Simulation summary

DFT-r2SCAN gives NbSr2Na3O6 (space group Fddd) a heat of formation of -2.61 eV atom⁻¹. r2SCAN+U predicts that Ba5SrFe4O12 (space group Cmmm) has a bulk elastic modulus of 107 GPa. r2SCAN+D4 gives Nb3Bi4O12Cl3 (space group P1) a magnetic moment of 0.00 μ_B/atom. DFT-r2SCAN gives Eu2PrO3 (space group P-3m1) (remark: 4f levels left out) a computed band gap of 0.00 eV. DFT-r2SCAN predicts that BeSiN2 (space group Pca21) has a vertical energy gap from the conduction band edge to the next band up of 0.67 eV, a smallest separation ΔE_min to the next band for near-edge hole states of 0.19 eV, a hole effective mass in the lightest direction of 0.64 m0, an effective hole mass mh* along the direction of largest mass of 7.63 m0, a depth of the highest opposite-spin valence state below the valence band maximum of 0.00 eV and a splitting between the top two valence bands at the VBM of 0.66 eV. r2SCAN+rVV10 gives Cu2Hf4LiSi4P2Se2Cl (space group I4/mmm) a magnetic moment of 0.00 μ_B/atom. DFT-r2SCAN predicts that GaIn5Pt3Rb (space group Pmmn) has a rigidity modulus of 16 GPa and a Young's modulus E of 42 GPa. DFT-r2SCAN gives the (001) Ti4GdC2O4 surface (space group Cmcm) a workfunction of 3.50 eV. DFT-r2SCAN predicts that Ta3Ni4Pt2 (space group I4/mmm) has a magnetic moment of 0.00 μ_B/atom. DFT-r2SCAN gives Cu4LaCa2O8 (space group P2/c) a maximum atomic magnetic moment μ_max of 0.55 Bohr magnetons, a magnetization of 0.00 T, an absolute spin polarisation at the Fermi level of 0.00 % and an E(lowest non-FM order) − E(FM) of -5 meV per magnetic atom. DFT-HSE06 gives Al3CaTlSi5O16 (space group P-1) a computed lowest direct bandgap of 5.83 eV. DFT-r2SCAN gives TiTaN2 (space group P4/mmm) a ρ of 10.56 g cm⁻³, an energy above the lowest-energy combination of other phases of 154 meV atom⁻¹, a cohesive energy of 7.05 eV atom⁻¹ and a density of states at the Fermi level of 0.42 per eV per atom. DFT-r2SCAN gives Ac2B15 (space group R-3m) a bulk elastic modulus of 168 GPa. r2SCAN, without spin-orbit coupling, over all directions predicts that LiZnAlS3 (space group P21) has a me* of 0.31 m0. DFT-r2SCAN gives Ni15O14 (space group C2/m) a magnetic moment of 0.00 μ_B/atom. DFT-r2SCAN gives BiZnTi2 (space group I4/mmm) a bulk elastic modulus of 39 GPa.